Simulation summary

Fe5Ir (No. 65), (0 1 0) facet, 8.6 Å thick film by r2SCAN (remark: doubtful) → spin polarisation near the Fermi level -59.34 %
Si6VW2 (No. 139), vanadium-site manganese, 1 out of 4 by HSE12 → density of states within about 0.4 eV of the Fermi level 0.134 states/eV per atom
Ba2Ca4Sr3 (No. 12), (0 0 1) facet, 8.6 Å thick film by HISS+SOC → density of states within about 0.2 eV of the Fermi level 1.211 states/eV per atom
Y2Ni4ZnAs3 (C222), Au substituting for Ni (site 2 of 3), 1 in 12 by r2SCAN → lattice constant a 5.670 Å, lattice constant b 5.693 Å, lattice constant c 9.840 Å, mean distance from the doped site to its 4 nearest neighbours 2.576 Å, change in volume per atom 2.174 %
AlBNP (Pmc21), Ge substituting for B, 1 in 8 by LDA → calculated widest gap near the Fermi level 0.532 eV, calculated gap between filled and empty levels 0.000 eV
CaAg2S2 (P-3m1), (11-20) surface, 6.2 Å film by TM → ionization energy 4.78 eV
Br6LiRb2Rh (No. 164), (10-10) facet, 18.9 Å thick film by r2SCAN → surface energy 0.12 J/m2
Al3MoRu4 (No. 123), neutral aluminum vacancy (site 2 of 3), 32-atom host supercell, chemical potentials taken from the elemental phases by r2SCAN → defect formation energy 4.61 eV
LaSi3Sr (No. 63), (1 0 0) facet, 9.0 Å thick film by r2SCAN+SOC (remark: doubtful: it includes the strain energy of another functional's geometry) → surface energy 1.10 J/m2
AgCaS3Y (No. 12), sulfur-site tellurium (next to 4 Ag and 2 Y), 1 out of 18 by HSE06 → calculated widest gap near the Fermi level 1.276 eV, calculated gap between filled and empty levels 1.276 eV
Ni7PtSn8 (No. 164) by PBEsol → calculated band gap 0.00 eV
BrF3PdRb2 (No. 38), (1 1 0) facet, 5.4 Å thick film by vdW-DF-C09 (remark: doubtful: the cells may differ in a second way, such as a distortion that only some of them made, so their differences needn't come from the stated change) → electron affinity 3.57 eV